Computed values

Within PET-MAD-S 1.6 (machine-learned potential), Re<sub>2</sub>N<sub>3</sub>F<sub>3</sub> [C2] is found to have a V/N of 12.7 Å³ per atom.